NbTaTi10Sb4 (space group I-42m, No. 121); DFT-LDA (remark: doubtful: it includes the strain energy of another functional's geometry); energy relative to the composition-weighted average of Ti5TaSb2 and Ti5NbSb2 in their P-4m2 forms -0.364 meV atom⁻¹